Simulation summary

compound & space group & case & functional & remark & result \\
\hline
WNbS₄ & P6̄m2 & biaxially strained by +3% in the (0001) plane & LDA & doubtful & density of states within about 0.4 eV of the Fermi level 0.373 states/eV per atom \\
AuInSe2 & R3m & neutral Au-on-In antisite, 28-atom cell & PBEsol & - & density of states within about 0.4 eV of the Fermi level 0.193 states/eV per atom \\
strontium digallide & P6/mmm & neutral V_Ga, 24-atom supercell & PBEsol & - & density of states within about 0.4 eV of the Fermi level 0.487 states/eV per atom \\
Fe₂GeSi & P6̄m2 & Sn_Si (site 1 of 3), 1 in every 9 substituted & PBEsol & - & density of states within about 0.4 eV of the Fermi level 0.784 states/eV per atom; spin polarisation near the Fermi level -56.92 %; net spin moment of the cell 21.68 μB; largest spin moment on one atom 1.316 μB \\
TiTaSi4 & C2 & - & PBEsol & - & density of states within about 0.4 eV of the Fermi level 0.404 states/eV per atom \\
Cu₅W & P6₃22 & Nb_W, 25% Nb doping & PBE & - & density of states within about 0.4 eV of the Fermi level 0.638 states/eV per atom \\
hexagonal SnPt & - & Ga_Pt, 1 in every 16 substituted & PBEsol & - & density of states within about 0.4 eV of the Fermi level 0.399 states/eV per atom \\
Ru₃TaTi₂ & P4/mmm & neutral Ta_Ti, 24-atom supercell & LDA & - & density of states within about 0.4 eV of the Fermi level 0.650 states/eV per atom \\